DFT results

According to HSE06 ΔSCF on r²SCAN+rVV10 geometries, a surface Hf atom (bonded to 6 O, and to Cl of the adsorbate; 1.2 Å below the adsorbate-free surface's top heavy atom; one of 5 alike) beside reacted Si2Cl6 (split into Cl4Si2 (on Hf and O) and 2 × Cl (on Hf)) on clean monoclinic HfO₂(-111) slab (surface concentration Γ = 0.76 nm⁻²) (remark: its lab check passed, but had no case like this; other products may be lower; less sure for a transition metal in a compound) has a Hf 4f7/2 chemical shift referenced to the substrate's own Hf 4f7/2 line of 0.17 eV. At the PBEsol ΔSCF on r²SCAN+rVV10 geometries level, a Hf atom (bonded to 4 Cl, and to 2 O of the surface) of intact adsorbed HfCl4 on amorphous SiO2 with 4.1 OH per nm² (coverage 0.69 per nm²) (remark: not checked against measurements; one small patch, and a learned potential made the glass; the surface is metastable, as it has a lower form; less sure for a transition metal in a compound) shows a Hf 4f7/2 core-level shift with respect to Hf bound to 4 Cl atoms in gaseous HfCl₄ of -1.35 eV.